a threefold-coordinated Si atom with one dangling bond and three O neighbours, near the interface between SiO2 and Si0.5Ge0.5(001) strained to the Si lattice (3.6 Å into the amorphous SiO2 from interface 2, total charge 0, reaction: Si-H + NH3 → Si-NH2 + H2) was studied in r2SCAN+rVV10 (remark: one path at one site in one model; the reactants have a lower arrangement; the products have a lower arrangement; not checked against measurements), where its reaction energy ΔEr (EFS − EIS) equals -0.30 eV.
Within HISS, a regular Al-O bond near the interface of an amorphous Al2O3 film on monolayer WSe2 (1.8 Å into the amorphous Al2O3 from interface 1, total charge 0, reaction: among the atoms of Al-O + H2, a step that breaks Al-O and H-H and forms Al-H, Al-O and O-H) (remark: one path at one site in one model; an end point may not be fully relaxed; the path dips below its end; not checked against measurements) is found to have a reaction energy ΔEr (EFS − EIS) of 0.48 eV.
a V_O defect in the vicinity of the polar-face 4H-SiC/nitrided SiO2 interface (2.3 Å into the amorphous SiO2 from interface 1, the Si face, (0001), of 4H-SiC against nitrided SiO2, total charge +1, reaction: Si-H-Si → Si-Si + H on a nearby anion) was studied in r²SCAN (remark: one path at one site in one model; the products have a lower arrangement; not checked against measurements), where its reaction energy ΔEr (EFS − EIS) equals 1.55 eV.
Within HISS, an As dangling bond with one As, one Ga and one In back-bond near the Al2O3/As-terminated In0.5Ga0.5As(001) interface (1.4 Å into the In0.5Ga0.5As from interface 2, the lower As-terminated (001) face of In0.5Ga0.5As against Al2O3, total charge 0, reaction: As-F + H2O → As-OH + HF) (remark: one path at one site in one model; the bonds that change differ from those named; an end point may not be fully relaxed; the path dips below its end; the end differs between HSE06 and r2SCAN; not checked against measurements) is found to have a reaction energy ΔEr (EFS − EIS) of 0.84 eV.
a near-interface O vacancy in the Al-doped HfO2/SiO2/Si(001) gate stack (0.8 Å into the amorphous SiO2 from interface 2, the first interface of SiO2 with HfO2, total charge 0, reaction: Si-Si + H2 → Si-H + H-Si) was studied in HSE (remark: one path at one site in one model; an end point may not be fully relaxed; may include a change elsewhere in the stack; the path dips below its end; not checked against measurements), where its reaction energy ΔEr (EFS − EIS) equals -0.18 eV.